Relaxed structures from a DFT study of interstitial H in amorphous In-Mg-Zn oxide (In:Mg:Zn = 3:1:2)

They can include metastable forms and reference structures, such as a clean host or a free molecule. Learned potentials proposed many of the starting structures, and made any amorphous part.

A periodic cell (HIn36Mg12O90Zn24, charge +1), relaxed in HSE06:
163
Lattice="12.7688 0 0 0 12.7688 0 0 0 12.7688" pbc="T T T"
Zn 2.476 2.666 0.119
In 12.366 10.341 0.176
In 3.876 5.669 0.284
O 3.523 9.363 0.329
Mg 3.736 11.284 0.324
O 4.393 2.147 0.414
In 1.857 8.034 0.405
O 8.295 2.658 0.542
O 2.199 4.486 0.52
O 6.995 9.655 0.788
In 6.499 3.733 0.921
O 5.473 12.055 0.911
O 8.137 12.446 0.884
O 0.944 1.801 1.034
O 10.398 5.296 1.306
O 10.943 11.298 1.326
In 11.31 7.224 1.384
In 5.188 8.576 1.554
O 0.453 9.072 1.631
Zn 1.196 12.712 1.588
Zn 8.574 5.951 1.658
O 9.222 7.773 1.749
Zn 11.048 3.477 1.785
O 5.04 4.856 1.906
O 3.016 7.055 1.891
O 2.983 12.194 1.917
In 4.622 0.923 2.083
In 8.236 1.327 2.172
In 6.917 11.118 2.285
O 6.309 2.174 2.527
O 12.729 4.154 2.508
O 7.66 4.766 2.854
In 1.068 2.517 3
O 10.012 2.337 3.096
O 5.215 10.08 3.108
Zn 10.362 10.928 3.069
Zn 3.975 4.031 3.229
O 6.375 7.646 3.284
Zn 8.264 8.29 3.414
O 8.568 10.193 3.351
O 0.303 0.583 3.463
O 3.056 2.456 3.512
Zn 6.075 5.753 3.459
O 11.837 6.97 3.464
Zn 0.622 9.632 3.463
Mg 3.69 11.257 3.513
O 7.547 12.646 3.56
H 12.673 7.41 3.801
In 2.598 6.813 3.884
O 4.562 0.196 4.101
In 8.738 3.768 4.288
In 12.286 4.981 4.29
O 11.618 9.907 4.309
O 4.307 5.532 4.448
O 1.938 10.784 4.36
In 11.345 1.204 4.611
O 3.572 8.421 4.681
O 10.158 12.205 4.691
O 0.977 8.071 4.773
In 6.372 0.835 4.93
Zn 10.919 8.211 4.888
Zn 1.313 12.511 4.931
In 5.551 8.651 5.007
Zn 8.232 11.293 4.951
O 12.742 2.937 5.109
O 1.369 5.496 5.101
O 9.06 7.835 5.138
O 10.44 4.706 5.195
Mg 3.621 1.778 5.356
O 7.912 2.221 5.363
O 7.686 4.97 5.745
In 2.242 9.411 5.946
O 6.951 9.879 5.858
In 11.33 11.097 6.042
O 2.589 0.363 6.286
O 5.299 1.919 6.314
O 12.614 12.614 6.264
O 10.46 1.795 6.384
O 3.246 3.633 6.368
Mg 1.333 3.677 6.445
In 9.304 6.165 6.393
O 7.436 12.401 6.437
In 3.999 5.603 6.58
O 11.37 7.276 6.575
In 6.657 3.412 6.678
O 5.269 7.373 6.74
In 0.644 6.845 6.784
In 11.197 3.561 6.947
Zn 8.394 9.067 6.952
O 3.886 10.108 6.996
In 8.829 0.918 7.183
O 10.152 10.083 7.319
O 0.041 4.864 7.401
Mg 6.43 11.011 7.436
Zn 3.58 11.985 7.45
O 0.622 9.301 7.476
Mg 1.106 0.444 7.646
O 2.576 6.882 7.632
O 5.576 4.809 7.777
O 8.268 7.309 7.842
O 1.546 2.301 8.007
Zn 11.403 8.662 7.968
O 9.887 4.928 8.093
Zn 3.446 2.871 8.175
Mg 6.453 6.58 8.156
Zn 4.191 8.368 8.171
O 7.622 2.314 8.255
O 5.202 12.154 8.519
O 7.635 10.057 8.634
O 9.684 12.708 8.849
Zn 6.251 1.012 8.986
O 11.621 2.984 8.966
O 1.765 11.94 9.012
Zn 8.473 3.911 9.177
O 3.256 4.577 9.307
In 11.759 5.105 9.333
O 0.141 6.991 9.291
In 1.39 9.921 9.347
Mg 9.324 10.712 9.375
O 4.869 2.327 9.475
O 5.442 7.558 9.599
In 9.053 6.956 9.722
O 10.468 8.607 9.654
O 3.317 9.352 9.696
In 5.255 4.398 9.845
O 7.324 5.396 9.76
In 2.042 6.122 9.806
In 0.938 2.751 9.905
In 10.684 1.376 9.968
Zn 6.76 9.012 9.986
Zn 4.324 11.071 9.976
O 12.684 1.056 10.56
O 9.232 2.934 10.626
O 0.626 4.652 10.62
O 10.499 5.907 10.837
Mg 1.617 12.757 10.941
O 6.647 0.659 11.019
In 11.899 7.77 11.024
O 2.429 1.878 11.091
O 5.649 10.172 11.068
O 7.903 7.839 11.187
O 0.498 9.409 11.188
In 4.496 1.283 11.303
Zn 4.326 8.402 11.291
O 3.53 12.191 11.37
O 2.803 6.975 11.543
O 8.829 10.751 11.463
Mg 6.686 6.283 11.627
Zn 8.318 1.515 11.731
O 10.27 0.781 11.935
O 5.375 4.61 11.868
In 6.84 11.526 12.08
In 9.705 4.283 12.199
Mg 12.185 1.328 12.494
O 10.885 8.731 12.637
O 0.565 12.122 12.608
O 11.605 3.329 12.655
Zn 0.362 4.732 12.687
In 8.767 8.946 12.713
O 7.891 5.248 12.76
O 0.074 6.753 12.764
O 5.331 7.238 12.751
Mg 9.744 11.944 12.758

A periodic cell (HIn36Mg12O90Zn24, charge +1), relaxed in r2SCAN:
163
Lattice="12.7688 0 0 0 12.7688 0 0 0 12.7688" pbc="T T T"
Zn 0.283 4.721 0.019
O 7.894 5.329 0.029
O 0.089 6.748 0.008
In 8.745 8.97 0.013
Zn 2.496 2.716 0.111
In 3.881 5.665 0.139
Mg 9.67 11.982 0.055
O 3.548 9.364 0.258
In 12.38 10.37 0.334
Mg 3.614 11.285 0.341
O 4.314 2.054 0.404
In 1.843 8.079 0.354
O 8.227 2.689 0.546
O 2.167 4.557 0.549
O 6.884 9.635 0.78
In 6.498 3.871 0.938
O 8.036 12.441 0.938
O 5.362 11.994 0.969
O 1.001 1.885 1.088
O 10.393 5.355 1.303
O 10.9 11.346 1.383
In 11.355 7.278 1.486
In 5.104 8.448 1.639
Zn 1.169 0.029 1.711
Zn 8.588 5.997 1.728
O 0.508 9.049 1.709
Zn 10.949 3.497 1.812
O 3.186 7.14 1.753
O 9.191 7.822 1.811
O 4.791 4.847 1.993
In 4.436 0.853 2.124
O 2.902 12.085 2.057
In 8.139 1.358 2.19
In 6.835 11.096 2.314
O 6.138 2.214 2.441
O 12.633 4.144 2.431
O 7.727 4.707 2.851
In 1.237 2.744 3.047
O 9.981 2.297 3.058
Zn 10.408 10.9 3.132
In 3.198 5.692 3.204
O 5.083 9.932 3.171
O 8.553 10.236 3.319
Zn 4.987 3.453 3.406
O 0.35 0.747 3.463
O 3.264 2.399 3.479
O 12.003 7.161 3.474
O 6.389 7.597 3.499
Zn 8.238 8.354 3.477
O 7.488 12.655 3.582
Zn 0.612 9.151 3.678
Mg 3.598 11.145 3.763
In 12.427 5.235 4.142
Zn 6.673 5.803 4.124
O 4.546 0.107 4.238
In 8.93 3.731 4.345
O 1.714 4.842 4.373
O 11.648 9.884 4.379
O 1.722 10.677 4.463
In 11.353 1.233 4.61
O 3.626 7.107 4.741
O 10.184 12.2 4.72
O 5.194 4.726 4.843
Zn 10.97 8.132 4.819
H 2.694 7.486 4.939
Zn 1.21 12.495 4.858
In 6.345 0.757 5.029
O 7.436 2.483 4.977
Zn 8.317 11.348 4.952
O 10.576 4.888 5.118
In 5.434 8.78 5.068
O 12.662 2.946 5.206
O 9.088 7.937 5.181
Mg 3.562 1.837 5.403
O 1.349 8.049 5.358
O 7.827 5.117 5.689
O 7.02 9.979 5.84
O 4.053 10.31 5.821
O 10.038 2.156 6.04
In 11.398 11.086 6.096
O 2.511 0.333 6.219
O 12.52 0.008 6.256
In 2.119 9.732 6.344
In 6.436 3.613 6.423
Mg 1.348 3.67 6.382
O 3.254 3.683 6.429
In 4 5.705 6.428
In 9.423 6.255 6.423
O 5.211 1.766 6.521
O 7.554 12.528 6.508
O 11.332 7.398 6.668
Zn 4.01 12.067 6.705
In 11.28 3.615 6.808
O 5.273 7.545 6.824
Zn 8.435 9.092 6.887
In 0.611 7.055 7.086
In 8.917 1.038 7.34
O 0.146 4.988 7.266
O 10.057 10.239 7.372
Mg 6.641 11.063 7.456
O 0.338 9.602 7.586
Mg 1.114 0.453 7.652
O 5.521 4.923 7.779
O 2.628 6.8 7.825
O 8.277 7.367 7.862
O 1.548 2.323 7.992
O 7.547 2.503 8.042
Zn 11.23 8.796 8.008
O 9.93 4.966 8.078
Zn 3.407 2.948 8.231
Mg 6.457 6.644 8.191
O 5.162 12.106 8.239
Zn 5.954 1.18 8.326
Zn 4.102 8.165 8.312
O 3.097 9.798 8.601
O 7.689 10.068 8.689
O 11.642 2.979 8.825
O 9.759 0.035 8.932
Zn 8.447 3.948 9.079
O 1.306 12.099 9.228
In 11.743 5.097 9.296
O 0.14 7.028 9.292
O 4.874 2.304 9.444
In 1.192 10.103 9.476
Mg 9.345 10.765 9.453
O 3.24 4.45 9.563
In 9.072 7.029 9.738
O 5.382 7.595 9.692
Zn 4.219 11.161 9.742
In 5.317 4.351 9.828
O 7.318 5.441 9.758
O 10.473 8.72 9.756
In 1.011 2.795 9.923
In 2.045 6.073 9.856
Zn 6.764 9.06 9.985
In 10.709 1.504 10.089
O 9.169 2.991 10.594
O 0.563 4.681 10.642
O 12.658 1.274 10.772
O 10.507 5.949 10.829
O 5.484 10.191 10.911
Mg 1.536 0.083 11.053
O 6.611 0.605 11.106
O 2.479 1.888 11.094
In 11.893 7.768 11.091
O 7.884 7.894 11.195
In 4.541 1.226 11.277
O 0.605 9.351 11.332
O 3.47 12.122 11.286
O 2.877 7.083 11.464
Zn 4.504 8.442 11.45
O 8.768 10.767 11.52
Mg 6.724 6.301 11.602
Zn 8.227 1.528 11.73
O 5.424 4.582 11.882
O 10.197 0.84 12.022
In 6.728 11.494 12.102
In 9.669 4.326 12.206
Mg 12.14 1.411 12.655
O 11.538 3.365 12.675
O 10.896 8.766 12.705
O 0.569 12.155 12.718
O 5.411 7.2 12.766

A periodic cell (HIn36Mg12O90Zn24, charge +1), relaxed in HSE06:
163
Lattice="12.7688 0 0 0 12.7688 0 0 0 12.7688" pbc="T T T"
O 0.076 6.755 0.038
Mg 9.678 11.99 0.036
Zn 0.301 4.724 0.066
In 3.881 5.729 0.074
Zn 2.586 2.76 0.203
O 3.567 9.396 0.21
In 1.843 8.133 0.308
In 12.385 10.368 0.349
Mg 3.648 11.31 0.33
O 4.48 2.147 0.466
O 8.025 2.622 0.598
O 2.208 4.61 0.663
O 6.895 9.649 0.757
In 6.385 3.851 0.864
O 8.053 12.405 0.945
O 5.378 12.018 1
O 1.057 1.906 1.109
O 10.328 5.326 1.273
O 10.892 11.329 1.358
In 11.295 7.226 1.475
In 5.11 8.474 1.592
Zn 1.183 0.049 1.731
Zn 8.507 5.971 1.664
O 3.207 7.193 1.675
O 0.578 9.1 1.703
Zn 10.89 3.457 1.779
O 9.145 7.789 1.772
O 4.783 4.839 1.965
O 2.935 12.11 2.063
In 4.444 0.842 2.175
In 8.122 1.312 2.196
In 6.849 11.075 2.311
O 12.555 4.077 2.423
O 6.094 2.052 2.82
O 7.652 4.695 2.822
In 3.052 5.691 3.017
O 9.925 2.299 3.061
In 1.226 2.751 3.079
O 5.088 9.911 3.139
Zn 10.388 10.898 3.11
O 8.546 10.223 3.322
Zn 4.896 3.486 3.408
O 11.957 7.08 3.441
O 0.348 0.768 3.489
O 3.26 2.32 3.488
O 6.393 7.605 3.499
Zn 8.26 8.337 3.482
O 7.496 12.624 3.575
Zn 0.627 9.194 3.662
Mg 3.599 11.094 3.732
In 12.389 5.162 4.13
Zn 6.612 5.805 4.11
O 1.687 4.745 4.177
In 8.889 3.796 4.275
O 11.647 9.875 4.366
O 4.568 12.727 4.417
O 1.737 10.694 4.467
In 11.368 1.242 4.641
O 3.558 6.957 4.664
O 10.196 12.216 4.667
Zn 11.022 8.104 4.823
In 6.366 0.908 4.904
O 5.243 4.649 4.894
H 2.668 7.382 4.881
Zn 8.284 11.373 4.946
Zn 1.247 12.524 4.889
O 10.546 4.852 5.128
In 5.464 8.777 5.056
O 7.719 2.432 5.228
O 12.656 2.979 5.231
O 9.128 7.946 5.182
O 1.325 8.024 5.333
Mg 3.534 1.914 5.451
O 7.829 5.171 5.654
O 7.025 9.969 5.842
O 4.03 10.197 5.818
In 11.352 11.111 6.041
O 2.518 0.393 6.244
O 10.236 2.006 6.216
In 2.107 9.69 6.314
O 12.568 12.697 6.282
O 5.244 1.876 6.434
O 3.159 3.705 6.446
In 6.505 3.654 6.439
In 3.991 5.675 6.379
In 9.424 6.272 6.422
Zn 4.115 12.096 6.417
Mg 1.271 3.579 6.526
O 7.509 12.561 6.454
O 11.342 7.394 6.683
O 5.246 7.512 6.764
In 11.239 3.637 6.853
Zn 8.451 9.112 6.897
In 0.615 7.06 7.102
In 8.821 1.086 7.314
O 0.125 4.99 7.294
O 10.098 10.259 7.38
Mg 6.635 11.099 7.419
Mg 1.153 0.402 7.695
O 0.443 9.468 7.652
O 5.505 4.936 7.765
O 2.624 6.782 7.811
O 8.272 7.376 7.858
Zn 11.267 8.823 8.011
O 1.538 2.283 8.09
O 7.507 2.54 8.097
O 9.93 4.986 8.085
O 5.122 12.132 8.122
Zn 5.864 1.202 8.237
Mg 6.446 6.657 8.167
Zn 3.378 2.979 8.259
Zn 4.103 8.155 8.272
O 3.15 9.78 8.69
O 7.694 10.117 8.659
O 9.679 0.104 8.944
O 11.643 3.02 8.891
Zn 8.455 3.961 9.106
In 11.769 5.101 9.323
O 0.151 6.992 9.328
O 1.301 12.062 9.284
Mg 9.305 10.881 9.427
O 4.857 2.306 9.45
In 1.258 10.072 9.509
O 3.251 4.465 9.583
O 7.305 5.451 9.739
In 9.086 7.046 9.717
O 5.407 7.634 9.66
Zn 4.251 11.213 9.69
In 5.328 4.351 9.789
In 2.05 6.069 9.841
O 10.51 8.669 9.754
In 1.009 2.785 10.006
Zn 6.79 9.094 9.965
In 10.704 1.51 10.092
O 9.167 3.007 10.63
O 0.593 4.678 10.685
O 12.655 1.251 10.784
O 10.502 5.949 10.819
O 5.52 10.241 10.887
Mg 1.556 0.082 11.087
O 6.598 0.615 11.149
In 11.901 7.764 11.106
O 2.494 1.916 11.199
O 7.907 7.9 11.176
In 4.563 1.262 11.311
O 3.515 12.169 11.289
O 2.866 7.098 11.441
Zn 4.53 8.487 11.406
O 0.617 9.338 11.36
O 8.777 10.78 11.502
Mg 6.731 6.314 11.563
Zn 8.22 1.547 11.734
O 5.378 4.623 11.832
O 10.191 0.867 12.035
In 6.737 11.51 12.11
In 9.694 4.379 12.16
Mg 12.163 1.426 12.658
O 11.533 3.367 12.662
O 7.858 5.264 12.741
O 5.428 7.227 12.733
O 10.899 8.75 12.724
In 8.752 8.983 12.757
O 0.585 12.151 12.751

A periodic cell (HIn36Mg12O90Zn24, charge +1), relaxed in r2SCAN:
163
Lattice="12.7688 0 0 0 12.7688 0 0 0 12.7688" pbc="T T T"
O 0.041 6.728 0.022
Zn 2.485 2.684 0.194
In 3.835 5.704 0.264
O 3.515 9.4 0.307
In 12.36 10.344 0.296
Mg 3.736 11.321 0.343
In 1.814 8.081 0.378
O 4.473 2.23 0.456
O 8.196 2.646 0.505
O 2.175 4.501 0.551
O 6.94 9.672 0.746
In 6.416 3.73 0.88
O 5.466 12.108 0.927
O 8.125 12.43 0.851
O 0.948 1.781 1.091
O 10.324 5.279 1.271
O 10.942 11.401 1.357
In 11.292 7.217 1.462
Zn 8.5 5.977 1.596
In 5.139 8.56 1.582
Zn 11.051 3.513 1.741
O 9.158 7.773 1.726
O 0.464 9.067 1.718
Zn 1.166 12.689 1.668
O 4.999 4.879 1.893
O 3.02 7.108 1.875
O 2.977 12.223 1.94
In 4.588 0.954 2.135
In 8.2 1.32 2.119
In 6.909 11.115 2.266
O 12.733 4.146 2.459
O 6.3 2.165 2.691
O 7.603 4.762 2.781
O 9.981 2.371 3.015
In 1.055 2.516 3.065
O 5.226 10.088 3.117
Zn 10.352 10.895 3.052
Zn 3.95 4.046 3.223
O 6.401 7.63 3.265
O 8.564 10.176 3.339
O 11.759 6.964 3.445
Zn 8.3 8.261 3.431
O 3.088 2.429 3.471
Zn 6.052 5.749 3.462
Mg 3.687 11.254 3.519
O 7.596 12.637 3.538
O 0.285 0.537 3.564
Zn 0.585 9.483 3.589
In 2.536 6.816 3.861
O 4.574 0.17 4.159
In 8.706 3.825 4.22
In 12.25 5.099 4.188
O 11.574 9.913 4.311
In 11.228 1.304 4.442
O 4.289 5.536 4.439
O 1.962 10.739 4.359
O 3.619 8.404 4.565
O 10.145 12.261 4.622
In 6.433 0.917 4.85
Zn 11.026 8.117 4.816
Zn 8.186 11.268 4.928
O 12.724 2.942 5.048
In 5.589 8.641 4.981
Zn 1.248 12.4 5.024
O 1.376 5.465 5.052
O 9.105 7.863 5.149
O 1.026 8.14 5.09
O 10.437 4.648 5.188
Mg 3.648 1.773 5.324
O 8.066 2.239 5.404
O 7.644 5.031 5.673
O 6.986 9.867 5.843
In 2.427 9.405 5.948
In 11.178 11.127 6.004
O 2.586 0.39 6.291
O 5.346 1.949 6.268
O 3.231 3.599 6.34
Mg 1.314 3.624 6.414
In 9.332 6.164 6.369
O 7.458 12.408 6.403
O 10.697 1.571 6.451
In 3.968 5.595 6.568
O 11.367 7.29 6.626
O 0.139 11.948 6.612
In 6.703 3.44 6.665
In 0.637 6.779 6.742
O 5.246 7.395 6.743
In 11.198 3.492 6.909
Zn 8.432 9.052 6.917
O 4.05 10.166 6.947
In 8.875 0.915 7.161
Zn 3.803 12.089 7.223
O 0.051 4.824 7.384
O 10.119 10.08 7.373
H 0.426 10.492 7.381
Mg 6.458 10.999 7.414
O 2.565 6.945 7.626
O 5.574 4.823 7.739
O 0.558 9.557 7.734
Mg 1.189 0.351 7.779
O 8.28 7.304 7.822
O 1.54 2.259 8.019
O 9.88 4.876 8.042
Zn 11.371 8.649 8.021
Zn 3.437 2.84 8.146
Mg 6.466 6.58 8.126
O 7.651 2.318 8.242
Zn 4.224 8.35 8.2
O 5.244 12.197 8.479
O 7.627 10.033 8.626
O 9.669 12.709 8.875
Zn 6.285 1.04 8.967
O 11.634 2.984 8.957
Zn 8.47 3.918 9.167
O 3.211 4.587 9.221
O 1.767 11.955 9.239
In 11.744 5.115 9.293
O 0.108 7.056 9.259
O 4.864 2.337 9.436
Mg 9.321 10.696 9.377
O 5.449 7.509 9.615
In 1.434 9.974 9.64
O 7.325 5.4 9.727
In 9.031 6.982 9.723
O 10.456 8.646 9.718
O 3.373 9.366 9.674
In 5.219 4.426 9.799
In 2.028 6.165 9.776
In 0.962 2.794 9.921
Zn 4.305 11.16 9.928
In 10.706 1.382 9.974
Zn 6.734 9.016 9.969
O 12.708 1.108 10.627
O 9.228 2.938 10.611
O 0.613 4.708 10.614
O 10.484 5.913 10.815
O 6.647 0.679 10.99
O 5.618 10.202 11.012
Mg 1.643 0.062 11.05
In 11.869 7.737 11.082
O 2.461 1.948 11.154
O 7.868 7.854 11.183
In 4.533 1.348 11.322
Zn 4.334 8.456 11.32
O 0.589 9.292 11.409
O 8.822 10.754 11.447
O 3.577 12.245 11.399
O 2.793 7.008 11.518
Mg 6.634 6.305 11.58
Zn 8.312 1.513 11.691
O 5.312 4.634 11.824
O 10.259 0.808 11.951
In 6.815 11.529 12.064
In 9.673 4.297 12.178
Mg 12.169 1.35 12.54
O 11.609 3.34 12.624
Zn 0.346 4.737 12.7
O 7.83 5.246 12.709
O 5.313 7.259 12.739
O 10.878 8.758 12.691
In 8.742 8.955 12.714
Mg 9.743 11.944 12.733
O 0.586 12.111 12.658

A periodic cell (HIn36Mg12O90Zn24, charge +1), relaxed in HSE06:
163
Lattice="12.7688 0 0 0 12.7688 0 0 0 12.7688" pbc="T T T"
O 0.033 6.733 0.02
Zn 2.47 2.671 0.187
In 3.833 5.701 0.275
O 3.532 9.384 0.327
In 12.356 10.333 0.284
Mg 3.761 11.304 0.329
O 4.451 2.205 0.443
In 1.82 8.072 0.393
O 8.186 2.65 0.511
O 2.179 4.494 0.512
O 6.977 9.681 0.751
In 6.42 3.734 0.874
O 5.483 12.094 0.922
O 8.131 12.446 0.853
O 0.93 1.78 1.098
O 10.326 5.271 1.251
O 10.923 11.355 1.34
In 11.277 7.194 1.447
Zn 8.507 5.958 1.597
In 5.189 8.591 1.559
Zn 1.188 12.693 1.631
Zn 11.047 3.506 1.738
O 9.158 7.764 1.719
O 0.501 9.102 1.698
O 5 4.86 1.892
O 2.968 7.058 1.876
O 2.994 12.226 1.908
In 4.607 0.939 2.109
In 8.196 1.333 2.12
In 6.928 11.124 2.263
O 12.717 4.119 2.487
O 6.294 2.162 2.653
O 7.612 4.77 2.811
O 9.97 2.367 3.026
In 1.039 2.501 3.076
O 5.245 10.098 3.096
Zn 10.357 10.897 3.061
Zn 3.945 4.041 3.231
O 6.406 7.641 3.267
O 8.561 10.186 3.345
Zn 6.038 5.761 3.434
O 11.766 6.963 3.421
Zn 8.316 8.267 3.43
O 3.054 2.444 3.494
Mg 3.702 11.261 3.481
O 7.59 12.65 3.532
O 0.264 0.552 3.581
Zn 0.582 9.485 3.577
In 2.551 6.815 3.866
O 4.579 0.18 4.127
In 8.712 3.836 4.245
In 12.254 5.108 4.186
O 11.58 9.907 4.318
O 1.977 10.753 4.324
O 4.284 5.534 4.444
In 11.216 1.31 4.45
O 3.645 8.408 4.533
O 10.161 12.258 4.636
In 6.425 0.928 4.834
Zn 11.038 8.101 4.814
Zn 8.182 11.283 4.927
O 1.363 5.49 5.042
In 5.604 8.63 4.983
Zn 1.253 12.402 5.021
O 12.715 2.947 5.071
O 1.05 8.154 5.098
O 10.446 4.666 5.183
O 9.116 7.853 5.157
Mg 3.636 1.781 5.326
O 8.041 2.249 5.387
O 7.676 5.018 5.715
In 2.452 9.42 5.885
O 6.975 9.87 5.854
In 11.193 11.12 6.001
O 5.343 1.982 6.218
O 2.596 0.385 6.29
O 10.656 1.61 6.432
Mg 1.31 3.626 6.42
O 3.221 3.621 6.363
In 9.343 6.167 6.382
O 7.456 12.428 6.394
In 3.979 5.597 6.576
O 11.394 7.295 6.629
O 0.139 11.95 6.606
In 6.696 3.444 6.665
In 0.653 6.778 6.743
O 5.246 7.388 6.733
In 11.212 3.504 6.899
Zn 8.428 9.048 6.93
O 3.992 10.146 6.973
In 8.862 0.935 7.153
Zn 3.797 12.072 7.236
O 0.054 4.829 7.384
O 10.115 10.097 7.363
H 0.406 10.477 7.429
Mg 6.494 11.022 7.422
O 2.567 6.919 7.631
O 5.575 4.821 7.747
Mg 1.196 0.347 7.77
O 8.287 7.296 7.836
O 0.506 9.559 7.8
O 1.537 2.254 8.027
O 9.898 4.876 8.035
Zn 11.365 8.666 8.021
Mg 6.464 6.584 8.129
O 7.64 2.326 8.231
Zn 3.419 2.878 8.177
Zn 4.205 8.344 8.203
O 5.252 12.189 8.476
O 7.633 10.041 8.634
O 11.622 2.978 8.948
O 9.652 12.734 8.864
Zn 6.282 1.047 8.993
Zn 8.485 3.924 9.159
O 1.757 11.957 9.237
O 3.242 4.608 9.257
In 11.75 5.108 9.288
O 0.123 7.021 9.293
Mg 9.311 10.727 9.369
O 4.864 2.345 9.459
O 5.454 7.533 9.605
O 7.321 5.396 9.734
In 9.032 6.983 9.734
O 10.461 8.616 9.72
O 3.366 9.373 9.695
In 1.439 9.985 9.654
In 5.239 4.427 9.813
In 2.023 6.14 9.802
In 0.931 2.763 9.917
Zn 4.323 11.151 9.941
In 10.692 1.386 9.972
Zn 6.741 9.023 9.986
O 12.682 1.093 10.619
O 9.224 2.94 10.612
O 0.611 4.672 10.598
O 10.48 5.896 10.798
Mg 1.627 0.054 11.046
O 6.635 0.677 11.003
O 5.633 10.212 11.035
O 2.437 1.931 11.143
In 11.877 7.733 11.078
O 7.877 7.849 11.193
In 4.507 1.339 11.318
Zn 4.326 8.441 11.321
O 0.576 9.298 11.401
O 8.825 10.758 11.449
O 3.568 12.239 11.397
O 2.786 7.002 11.532
Mg 6.643 6.301 11.599
Zn 8.309 1.518 11.701
O 5.317 4.64 11.835
O 10.252 0.804 11.941
In 6.831 11.537 12.068
In 9.678 4.299 12.166
Mg 12.161 1.347 12.529
O 11.597 3.334 12.622
O 0.56 12.106 12.646
Zn 0.347 4.74 12.68
O 7.836 5.233 12.711
O 10.881 8.737 12.688
In 8.76 8.955 12.709
Mg 9.742 11.948 12.734
O 5.314 7.252 12.757

A periodic cell (HIn36Mg12O90Zn24, charge -1), relaxed in r2SCAN:
163
Lattice="12.7688 0 0 0 12.7688 0 0 0 12.7688" pbc="T T T"
O 0.027 6.718 0.022
In 12.337 10.451 0.02
Zn 2.459 2.655 0.153
In 3.807 5.726 0.275
In 1.771 8.142 0.315
O 3.505 9.423 0.292
Mg 3.391 11.381 0.3
O 4.447 2.223 0.437
O 8.204 2.669 0.523
O 2.178 4.462 0.601
O 6.902 9.664 0.761
In 6.39 3.708 0.909
O 5.384 12.06 0.895
O 8.152 12.405 0.855
O 0.886 1.743 1.017
O 10.267 5.314 1.32
In 11.267 7.265 1.444
O 11.109 11.568 1.372
In 5.107 8.62 1.561
O 0.361 9.117 1.591
Zn 8.452 5.991 1.661
O 9.101 7.788 1.744
Zn 1.105 12.647 1.651
Zn 10.969 3.568 1.838
O 4.979 4.896 1.895
O 2.955 7.137 1.857
O 2.968 12.309 2.042
In 4.602 0.93 2.113
In 8.245 1.308 2.129
In 6.91 11.133 2.262
O 12.715 4.168 2.457
O 6.301 2.151 2.601
O 7.577 4.768 2.855
In 1.029 2.519 2.997
Zn 10.432 10.977 3.023
O 9.989 2.348 3.088
O 5.22 10.117 3.148
Zn 3.882 4.079 3.196
O 6.367 7.673 3.29
O 8.625 10.22 3.28
Zn 6.014 5.793 3.442
O 11.724 6.951 3.416
Zn 8.273 8.32 3.448
O 0.294 0.562 3.455
O 3.05 2.454 3.473
Zn 0.585 9.482 3.457
Mg 3.679 11.268 3.55
O 7.585 12.644 3.553
In 2.488 6.867 3.856
O 4.576 0.191 4.185
In 12.266 5.121 4.204
In 8.717 3.802 4.269
O 11.62 9.915 4.285
O 1.913 10.746 4.347
O 4.25 5.563 4.413
In 11.345 1.194 4.622
O 3.558 8.433 4.633
O 10.172 12.191 4.726
Zn 11.049 8.123 4.79
In 6.416 0.864 4.911
Zn 8.293 11.288 4.918
Zn 1.306 12.472 4.901
O 0.978 8.1 4.962
In 5.532 8.712 5.004
O 12.735 2.937 5.059
O 1.376 5.467 5.091
O 9.118 7.9 5.149
O 10.446 4.691 5.193
Mg 3.642 1.791 5.318
O 7.944 2.244 5.386
O 7.683 5.007 5.76
O 7.026 9.878 5.819
In 2.27 9.432 5.984
In 11.39 11.043 6.047
O 2.604 0.359 6.256
O 5.306 1.896 6.349
O 3.236 3.602 6.329
O 12.647 12.609 6.258
O 10.495 1.768 6.424
Mg 1.318 3.659 6.403
In 9.346 6.19 6.373
O 7.476 12.397 6.418
In 3.953 5.612 6.532
O 11.347 7.269 6.6
In 6.666 3.42 6.687
O 5.247 7.396 6.728
In 0.631 6.846 6.782
In 11.212 3.563 6.931
Zn 8.49 9.066 6.899
O 4.037 10.154 6.856
Zn 3.865 12.069 7.138
In 8.864 0.887 7.221
O 0.068 4.839 7.418
O 10.19 10.094 7.367
Mg 6.52 10.979 7.416
O 0.6 9.358 7.528
O 2.577 6.896 7.648
Mg 1.157 0.368 7.663
O 5.533 4.823 7.734
O 8.265 7.313 7.815
O 1.553 2.251 8.012
Zn 11.43 8.653 8.001
Zn 3.446 2.834 8.134
O 9.895 4.916 8.098
Mg 6.457 6.571 8.104
Zn 4.198 8.341 8.17
O 7.638 2.311 8.26
O 5.269 12.163 8.441
O 7.701 10.027 8.619
O 9.687 12.698 8.916
Zn 6.266 1.022 8.958
O 11.652 2.939 8.977
Zn 8.47 3.909 9.17
O 1.557 11.953 9.166
O 3.183 4.537 9.265
O 0.087 6.977 9.272
O 4.877 2.34 9.43
In 11.747 5.071 9.36
In 1.341 9.926 9.434
Mg 9.392 10.66 9.452
O 5.439 7.506 9.59
O 3.325 9.383 9.601
O 7.303 5.381 9.721
In 9.036 6.948 9.702
O 10.454 8.605 9.677
In 5.201 4.431 9.805
In 2.011 6.131 9.793
In 0.968 2.746 9.927
Zn 6.766 8.993 9.928
Zn 4.318 11.105 9.878
In 10.71 1.357 10.029
O 9.225 2.957 10.626
O 0.619 4.651 10.664
O 12.69 1.121 10.797
O 10.46 5.896 10.847
Mg 1.64 0.004 11.018
O 6.649 0.672 10.989
O 5.623 10.143 10.962
O 2.474 1.908 11.128
In 11.849 7.726 11.077
O 7.861 7.821 11.162
In 4.546 1.336 11.309
Zn 4.32 8.477 11.297
O 0.652 9.167 11.281
O 3.629 12.242 11.281
H 11.376 11.188 11.375
O 2.804 6.99 11.513
O 8.718 10.734 11.467
Mg 6.607 6.305 11.593
Zn 8.286 1.518 11.713
O 5.287 4.642 11.83
O 10.194 0.888 12.019
In 6.746 11.503 12.076
In 9.613 4.321 12.222
Mg 12.03 1.551 12.606
O 11.546 3.442 12.697
O 5.294 7.274 12.747
O 10.815 8.707 12.672
In 8.696 8.932 12.713
O 1.249 11.732 12.709
Mg 9.816 11.908 12.68
Zn 0.34 4.757 12.763
O 7.775 5.262 12.762
